Task: estimate the DFT-LDA result for the (100) facet of Ag2PdSn (Pmmn, No. 59) (7.0 Å thick film).
Answer: surface formation energy 1.1 J/m2

Task: estimate the MACE-MPA-0 (machine-learned potential) result for the (010) facet of PtPdGeSi (Pmc21, No. 26) (12.2 Å thick film).
Answer: surface formation energy 1.4 J/m2

Q: What does GGA-PBE give for the (010) facet of HfTa2Nb2C5 (Cm, No. 8) (6.7 Å thick film) (remark: doubtful: it includes the strain energy of another functional's geometry)?
A: The surface formation energy is 1.6 J/m2.

Task: estimate the RPBE result for the (001) surface of Ta6Mo (C2/m) (14.5 Å film) (remark: doubtful: it includes the strain energy of another functional's geometry).
Answer: surface formation energy 2.8 J/m2

Q: What does LDA (VWN) give for the (110) facet of β-tin (10.5 Å thick film) (remark: doubtful: it includes the strain energy of another functional's geometry)?
A: The surface formation energy is 0.7 J/m2.
Measurements on Sn (I41/amd) find a mean surface energy of 0.68 J/m² (at the melting point).

Q: What does GGA-PBEsol give for the (100) facet of Ta2O5 (tantalum pentoxide) (Pmmn, No. 59) (9.6 Å thick film)?
A: The surface formation energy is 0.8 J/m2.

Q: What does GGA-PBEsol give for the (11-20) surface of wurtzite MgO (P63mc) (6.6 Å film) (remark: doubtful: it includes the strain energy of another functional's geometry)?
A: The surface formation energy is 1.5 J/m2.
As measured, MgO (Fm-3m) has a mean surface energy of 1 J/m² (298 K).

Task: estimate the GGA-PBE result for the (111) surface of L12 MnZn3 (Pm-3m) (4.4 Å film) (remark: not the ground state).
Answer: surface formation energy 0.9 J/m2

Task: estimate the GGA-PBEsol result for the (010) facet of InGaS2Te (Imm2, No. 44) (15.0 Å thick film).
Answer: surface formation energy 0.4 J/m2

Q: What does r²SCAN give for the (100) facet of TiAl2 (Cmmm, No. 65) (3.9 Å thick film)?
A: The surface formation energy is 1.9 J/m2.

Task: estimate the PET-OMat-S (machine-learned potential) result for the (110) facet of VTaC2 (P4/mmm, No. 123) (4.4 Å thick film).
Answer: surface formation energy 1.4 J/m2

Task: estimate the CHGNet 0.3.0 (machine-learned potential) result for the (110) surface of ZnTe (F-43m) (12.7 Å film).
Answer: surface formation energy 0.1 J/m2
When it is measured, the surface energy is 0.56 J/m² ((110) face, fracture energy, fracture experiments).

Q: What does GGA-PBE give for the (11-20) surface of CuPt-ordered In2AsSb (R3m) (9.1 Å film)?
A: The surface formation energy is 0.4 J/m2.

Task: estimate the SevenNet-0 (machine-learned potential) result for the (001) surface of rock-salt HfN (Fm-3m) (20.4 Å film).
Answer: surface formation energy 1.0 J/m2

Task: estimate the PET-OMAD-S (machine-learned potential) result for the (110) facet of LT-TiPtGe (8.3 Å thick film).
Answer: surface formation energy 2.0 J/m2

Task: estimate the GGA-PBE result for the (110) facet of WGe2 (tungsten digermanide) (I4/mmm, No. 139) (9.5 Å thick film).
Answer: surface formation energy 1.6 J/m2

Q: What does r²SCAN give for the (110) facet of Ca2ZnN2 (I4/mmm, No. 139) (10.0 Å thick film) (remark: doubtful: it includes the strain energy of another functional's geometry)?
A: The surface formation energy is 0.7 J/m2.

Q: What does r²SCAN give for the (100) facet of NbWO4 (Cmmm, No. 65) (14.1 Å thick film) (remark: doubtful: it includes the strain energy of another functional's geometry)?
A: The surface formation energy is 1.5 J/m2.

Task: estimate the GGA-PBE result for the (100) surface of TiMo (Cmmm) (14.3 Å film).
Answer: surface formation energy 2.5 J/m2

Task: estimate the DFT-LDA result for the (100) surface of orthorhombic ZnGeN2 (Pna21) (13.6 Å film) (remark: doubtful: it includes the strain energy of another functional's geometry).
Answer: surface formation energy 2.1 J/m2

Task: estimate the MEAM (force field) result for the (11-20) facet of AlN (aluminum nitride) (9.3 Å thick film).
Answer: surface formation energy 1.8 J/m2

Task: estimate the MS2 result for the (110) surface of chalcopyrite CuInSe2 (I-42d) (6.1 Å film) (remark: doubtful: it includes the strain energy of another functional's geometry).
Answer: surface formation energy 0.3 J/m2

Task: estimate the PET-MAD-S 1.6 (machine-learned potential) result for the (11-20) facet of Mo2C (dimolybdenum carbide) (P-3m1, No. 164) (4.6 Å thick film).
Answer: surface formation energy 3.1 J/m2

Task: estimate the GGA-PBEsol result for the (001) surface of CdSnO3 (Pnma) (5.5 Å film).
Answer: surface formation energy 1.2 J/m2

Task: estimate the DFT-LDA result for the (110) facet of L10 MnGa (5.6 Å thick film).
Answer: surface formation energy 1.9 J/m2

Q: What does r²SCAN give for the (110) facet of beta-LiPb (Pm-3m, No. 221) (7.6 Å thick film) (remark: doubtful: it includes the strain energy of another functional's geometry)?
A: The surface formation energy is 0.5 J/m2.

Task: estimate the GGA-PBE result for the (010) facet of ordered Ta0.5Nb0.5C (R-3m, No. 166) (6.3 Å thick film) (remark: doubtful: it includes the strain energy of another functional's geometry).
Answer: surface formation energy 3.3 J/m2

Task: estimate the rSCAN result for the (010) surface of GeSi2N4 (P21/m) (7.4 Å film) (remark: doubtful: it includes the strain energy of another functional's geometry).
Answer: surface formation energy 2.7 J/m2

Task: estimate the GGA-PBEsol result for the (010) surface of InGaAlP3 (Cm) (3.9 Å film).
Answer: surface formation energy 0.7 J/m2

Task: estimate the GGA-PBEsol result for the (001) facet of rutile-type magnesium hydride (9.0 Å thick film).
Answer: surface formation energy 0.8 J/m2

Task: estimate the EAM (force field) result for the (001) surface of Co2Cu (P2/m) (6.2 Å film).
Answer: surface formation energy 1.7 J/m2

Task: estimate the GGA-PBE result for the (0001) facet of rhombohedral bismuth (R-3m, No. 166) (15.3 Å thick film) (remark: doubtful: it includes the strain energy of another functional's geometry).
Answer: surface formation energy 0.1 J/m2
In the lab, Bi (phase not stated) shows a mean surface energy of 0.55 J/m² (523 K).